CH3CCH* dissociation into CH3C* and CH* on the Co/Si-terminated CoSi2(110) surface by RPBE//rev-vdW-DF2 -> energy barrier for the surface reaction from the adsorbed initial state 1.82 eV, transition-state energy referenced to the vapour-phase reactant 0.12 eV
hydroxylated (101) face of α-cristobalite SiO2 with 4.9 OH nm⁻² present as single silanols, loss peak (mostly the O-H stretch of weakly hydrogen-bonded OH bonded to Si; the higher in wavenumber of 2 such) in the infrared difference spectrum (after less before, reacting groups only, field normal to the surface, 20 cm-1 line width) of the step O-H* + Hf(OMe)4 → O-Hf(OMe)3* + MeOH, 1.6 nm² cell by r²SCAN+rVV10 (remark: such values missed their lab check in r2SCAN+rVV10; the product may have lower forms) -> harmonic vibrational frequency 3773 cm^-1
baddeleyite-type hafnium dioxide, vanadium incorporated on the Hf sublattice, charge 0, spin 1/2, about C1 symmetry, nucleus: O with 1 V at 1.84 Å and 2 Hf at 2.14 to 2.18 Å, 1.84 Å from the atom with the most spin by DD-PBE0 on HSE06 geometries -> ¹⁷O A_iso 7.16 MHz, ¹⁷O dipolar hyperfine coupling T (A∥ = a_iso + 2T) -6.16 MHz, ¹⁷O nuclear quadrupole coupling e²Qq/h -2.58 MHz, local spin population from Voronoi analysis -0.012 electrons
amorphous ternary oxide containing indium and zinc in a mole ratio of 5 to 1, In atom (bonded to 5 O at 2.10 to 2.37 Å), defect-free, quenched sample 6 by r²SCAN with semicore states (remark: such values missed their lab check, which had only other elements; a learned potential made the glass) -> ¹¹⁵In C_Q 309 MHz
gas-phase protolysis MoHCp(CO)3 + N2H4 → MoH(NH2NH)(CO)3 + CpH by ωB97X-D3(BJ) -> distance between the newly bonded Mo and N atoms in the first product 1.97 angstrom, Mayer's bond order for the new molybdenum-nitrogen bond in the first-listed product 1.06, Hirshfeld stockholder charge on the first product's molybdenum atom 0.37 e, H-C bond length in the second product (bond formed by the reaction) 1.11 angstrom, Mayer bond order between the newly bonded H and C atoms in the second product 0.92
hydroxyl-terminated wurtzite ZnO(0001) with bridging OH at a surface density of 5.6 nm⁻², surface O atom (bonded to 3 Zn, and to Zn of the adsorbate; level with the adsorbate-free surface's top heavy atom) beside the adsorbed product of the step O-H* + ZnMe2 → O-ZnMe* + CH4, coverage 0.92 per nm² by r²SCAN on r²SCAN+rVV10 geometries (remark: the slab has an unscreened polarization field; the product may have lower forms) -> ground-state Bader charge of O -1.25 e, q_Bader(O) with the core hole (hole charge included) -0.80 e
amorphous ternary oxide containing gallium and zinc in a mole ratio of 1 to 5, Zn atom (bonded to 3 O; to 4 O without the defect; 2.71 Å from the defect) at an O vacancy (charge +2; the missing O was bonded to 1 Ga and 3 Zn; nearest metals Ga at 2.0 Å, Zn at 2.1 Å, Zn at 2.6 Å, Zn at 2.7 Å and Ga at 3.2 Å) by r²SCAN (remark: not checked against measurements; a learned potential made the glass; without the cell's charged background, about 0.2 eV higher per unit of positive charge; with the core hole its sign may differ) -> initial-state Zn 1s core-level binding energy shift relative to the Zn average in the defect-free film 0.57 eV, defect-induced initial-state shift in the Zn 1s binding energy of the same atom 0.80 eV
the reaction H2* → 2 H* on Ni/Si-terminated NiSi(111) precovered with 6.9 Cl per nm², 1.16 nm² cell by harmonic transition-state theory on r²SCAN+rVV10//rev-vdW-DF2 (remark: the same calculation in rev-vdW-DF2 missed its lab check on clean surfaces' barriers; DFT didn't follow the whole path) -> log10 k_fwd (s⁻¹) at 200 °C 5.6, log10 k_fwd (s⁻¹) at 300 °C 6.4, log10 k_fwd (s⁻¹) at 400 °C 6.9, log10(reaction probability per collision from the gas) at 300 °C, site blocking by the layer ignored -5.3
lithium and silicon co-doped zinc blende GaN, 8.33 at.% Li and 16.7 at.% Si on the cation sublattice, stress-free, one quasi-random Ga36Si8Li4N48 cell by r²SCAN+rVV10 -> effective coordination number of gallium 3.9, average bond length of Ga 1.935 angstrom, effective coordination number of lithium 3.8, average bond length of Li 1.993 angstrom, effective coordination number of silicon 3.9, average bond length of Si 1.765 angstrom
gaseous BMe(NMe2)2, name: bis(dimethylamino)(methyl)borane by G0W0@ωB97X-D3(BJ)//ωB97X-D3(BJ) -> electron binding energy of occupied level 1, numbered downward from the highest with degenerate levels taken together 8.0 eV, electron binding energy of occupied level 2, numbered downward from the highest with degenerate levels taken together 9.5 eV, electron binding energy of occupied level 3, numbered downward from the highest with degenerate levels taken together 11.5 eV, electron binding energy of occupied level 4, numbered downward from the highest with degenerate levels taken together 12.4 eV, electron binding energy of occupied level 5, numbered downward from the highest with degenerate levels taken together 12.8 eV, electron binding energy of occupied level 6, numbered downward from the highest with degenerate levels taken together 13.2 eV
amorphous In-Ga oxide (In:Ga = 1:5), O atom (bonded to 3 Ga; 2.98 Å from the defect) at an O vacancy (charge 0; the missing O was bonded to 3 Ga; nearest metals Ga at 1.5 Å, Ga at 1.6 Å, Ga at 2.3 Å, In at 3.5 Å and Ga at 3.7 Å) by LAK on r²SCAN geometries (remark: such values missed their lab check; a learned potential made the glass) -> ¹⁷O quadrupole coupling constant (C_Q) 5.51 MHz
reaction Ir(C2H4)2(acac)(g) → Ir(s) + C2H4(g) + 5/2 C2H2(g) + 2 CO(g) + 3 H2(g), acac: acetylacetonate by r²SCAN+rVV10//rev-vdW-DF2 (remark: this method missed its lab check, putting depositions too far uphill) -> electronic contribution to the reaction energy 9.40 eV, reaction free energy at 200 °C with each gas at 1 bar 3.10 eV, reaction free energy at 300 °C with each gas at 1 bar 2.01 eV, reaction free energy at 400 °C with each gas at 1 bar 0.90 eV
gaseous SeCl(OtBu), name: (tert-butoxo)chloroselenium by r²SCAN-D4//ωB97X-D3(BJ) (remark: not checked against measurements) -> IE_v 8.40 eV, adiabatic electron affinity (EA_a) 1.80 eV, negative-ion vertical detachment energy 3.13 eV
amorphous In-Ga-Zn oxide (In:Ga:Zn = 1:2:1), In atom (bonded to 6 O; 2.61 Å from the defect) at interstitial H (charge +1; as a hydroxyl; nearest metals Ga at 2.3 Å, In at 2.6 Å, Ga at 2.8 Å, Ga at 2.8 Å and Ga at 2.9 Å) by LAK on r²SCAN geometries (remark: such values missed their lab check, which had only other elements; a learned potential made the glass) -> ¹¹⁵In C_Q 173 MHz
orthorhombic antipolar polymorph of Hf0.5Zr0.5O2 with Pbca symmetry, clamped to the polar phase's (101) plane at -1% biaxial strain, in its own lowest orientation, one quasi-random Hf16Zr16O64 cell by r²SCAN+rVV10 -> unit-cell volume per cation site 32.99 Å³, average in-plane stress (positive = tensile, negative = compressive) -2.9 GPa
a single Rh adatom at an A step (with a square microfacet) of Pt(111) by r²SCAN+rVV10 (remark: this method missed its lab check on metal adatoms; functionals disagree on its spin; the slab's magnetism may be an artefact) -> adsorption energy at the base of the step, with respect to an isolated atom (negative means binding) -5.209 eV
polar orthorhombic (Pca21) Hf0.25Zr0.75O2 with Mg on 6.25% of the cation sites and compensating vacancies on 3.12% of the O sites, stress-free, one quasi-random Zr23Hf7Mg2O62 cell, single domain, axis 1 the long one and 3 along the polarization as counted from fluorite by r²SCAN+rVV10 (remark: not checked against measurements) -> elastic tensor component C11 346 GPa, elastic tensor component C22 381 GPa, elastic tensor component C33 388 GPa, elastic tensor component C23 131 GPa, elastic tensor component C13 106 GPa, elastic tensor component C12 140 GPa
amorphous SiO2 film on amorphous InGaZnO4, In atom (bonded to 6 O at 2.03 to 2.27 Å; bonded to the added O; 4.6 Å into the amorphous InGaZnO4 from the interface) at interstitial O (charge -2; 3.6 Å into the amorphous InGaZnO4 from the interface) in a stack by PBEsol ΔSCF on HSE06 geometries (remark: atoms' shifts narrowly missed their lab check; one small model of the interface; includes a wider rearrangement of the stack) -> In 3d binding energy shift with respect to the same atom without the defect -0.83 eV, ΔE_B^initial(In 3d) vs. the same atom without the defect -0.85 eV, ΔE_B^final(In 3d), screening term only, vs. the same atom without the defect 0.02 eV
gaseous BCl2(OMe), name: dichloro(methoxy)borane by binary-encounter-Bethe (BEB) theory on G0W0 levels//ωB97X-D3(BJ) (remark: not checked against measurements) -> peak position of the electron-impact ionization cross section 76 eV
amorphous In-Ga-Zn oxide (In:Ga:Zn = 2:3:1), O atom (bonded to 2 Ga and 1 Zn at 1.87 to 1.94 Å), defect-free, quenched sample 4 by r²SCAN with semicore states (remark: such values missed their lab check; a learned potential made the glass; the sign means little, as η is near 1) -> ¹⁷O quadrupole coupling constant (C_Q) 5.43 MHz
Zr(NMe2)4 adsorbed on Si(111), with one Cl on each top Si atom, coverage 0.87 per nm², intact by r²SCAN+rVV10 (remark: the gap nearly closes, so it's sensitive to the cell and method) -> shortest nonbonded H···Cl distance between adsorbate H and surface Cl 2.84 angstrom, maximum adsorption-induced Zr–N bond length change 0.017 angstrom
rutile TiO2 [P42/mnm], Mg on Ti's site next to a vacancy of O, charge +1, spin 1/2, about C1 symmetry, nucleus: Ti with 6 O at 1.82 to 2.24 Å, 2.24 Å from the atom with the most spin by PBEsol on HSE06 geometries (remark: this charge is never the stable one) -> isotropic HFCC of titanium-47 1.46 MHz, ⁴⁷Ti anisotropic hyperfine coupling b (A∥ = a + 2b) -0.09 MHz, quadrupole coupling constant eQV_zz/h for titanium-47 -16.4 MHz, local spin population from Voronoi analysis -0.014 electrons
bare GaN(10-10), O atom (bonded to C; O-C 1.17 Å; one of 3 alike) of intact adsorbed W(CO)6, coverage 1.01 per nm² by r²SCAN on r²SCAN+rVV10 geometries (remark: at best metastable, as a reacted form is lower) -> ground-state Bader charge of O -1.19 e, q_Bader(O) with the core hole (hole charge included) -0.74 e, ΔN_Bader of the adsorbate (core-hole state minus ground state, overestimates charge transfer) 0.26, initial-state O 1s CLS range over like atoms (max − min) 0.20 eV
amorphous Ga-Zn oxide (Ga:Zn = 1:2), O atom (neighbours Zn at 1.95 Å (which has 4 O), Zn at 1.95 Å (4 O), Zn at 1.99 Å (3 O), Zn at 2.06 Å (4 O); 2.98 Å from the defect) at an O vacancy (charge 0; the missing O was bonded to 1 Ga and 2 Zn; nearest metals Zn at 1.3 Å, Ga at 1.6 Å, Zn at 1.7 Å, Zn at 3.4 Å and Ga at 3.5 Å) by r²SCAN (remark: such values missed their lab check; a learned potential made the glass) -> ¹⁷O quadrupole coupling constant (C_Q) 3.60 MHz, EFG tensor asymmetry 0.69